* CsPaF6 (R-3): HSE calculated E<sub>g</sub> (direct) 6.74 eV, calculated band-gap energy (incl. SOC) 6.42 eV, calculated SOC-corrected minimum direct gap 6.42 eV
* Cs<sub>2</sub>AgPmI<sub>6</sub> (P-3m1): HSE (remark: 4f levels left out) calculated E<sub>g</sub> (direct) 3.35 eV, calculated band-gap energy (incl. SOC) 3.16 eV, calculated SOC-corrected minimum direct gap 3.22 eV
* C<sub>18</sub>H<sub>10</sub>O<sub>3</sub>S<sub>3</sub> (P-1): HSE calculated E<sub>g</sub> (direct) 1.94 eV, calculated band-gap energy (incl. SOC) 1.85 eV
* NaCoNp<sub>2</sub>O<sub>8</sub> (Cmmm): r²SCAN calculated E<sub>g</sub> (direct) 0.75 eV, calculated band-gap energy (incl. SOC) 0.28 eV
* LiVO<sub>2</sub>(IO<sub>3</sub>)<sub>2</sub> (P2<sub>1</sub>/c): HSE calculated E<sub>g</sub> (direct) 4.23 eV, calculated band-gap energy (incl. SOC) 4.16 eV, calculated SOC-corrected minimum direct gap 4.21 eV
* Cr<sub>3</sub>TeO<sub>8</sub> (P6<sub>3</sub>mc): r2SCAN+U calculated E<sub>g</sub> (direct) 0.70 eV, calculated band-gap energy (incl. SOC) 0.52 eV
* Co<sub>5</sub>AlO<sub>8</sub> (R-3m): HSE calculated E<sub>g</sub> (direct) 3.43 eV
* C<sub>12</sub>H<sub>11</sub>NO<sub>3</sub> (P-1): HSE calculated E<sub>g</sub> (direct) 3.66 eV, calculated band-gap energy (incl. SOC) 3.66 eV